DFT results

r²SCAN+rVV10 run on MoCoPd3P5 (P2) finished: V/N = 15 Å^3/atom
r²SCAN+rVV10 run on Al2BiSe5 (P21/c, monoclinic) finished: V/N = 28 Å^3/atom
r²SCAN+U, by a search for non-collinear orders run on CuV2O4 (C2/c) finished: net moment μ_net with unconstrained spin directions = 3.00 μB per formula unit
r²SCAN+rVV10 run on Cu3As2 (C2/m, monoclinic) finished: ρ = 7.18 g cm⁻³, energy above the lowest-energy combination of other phases = 20 meV per atom, cohesive energy = 3.68 eV per atom, density of states at the Fermi level = 0.23 per eV per atom